{"compound": "MnCo3", "space_group": "R-3m", "system": "on the lattice of RuCo3", "method": "DFT-r2SCAN", "frequency of the lowest Γ-point optical mode (negative values denote imaginary frequencies) [cm⁻¹]": 88.69}
{"compound": "WAlO4", "space_group": "#65", "method": "DFT-r2SCAN", "frequency of the lowest Γ-point optical mode (negative values denote imaginary frequencies) [cm⁻¹]": 158.5}
{"compound": "CoSi2", "space_group": "I4/mcm", "system": "at 4.5 GPa", "method": "optB88-vdW", "frequency of the lowest Γ-point optical mode (negative values denote imaginary frequencies) [cm⁻¹]": 179.2}
{"compound": "Ni6GeSi2", "space_group": "#174", "method": "DFT-PBEsol", "frequency of the lowest Γ-point optical mode (negative values denote imaginary frequencies) [cm⁻¹]": 104.0, "ρ_ab (phonon-limited, 300 K) [μΩ cm]": 16.85, "phonon-limited electrical resistivity ρ_c at room temperature [μΩ cm]": 11.41, "electron-phonon coupling constant λ": 0.210, "300 K electron mean free path [nm]": 11.60}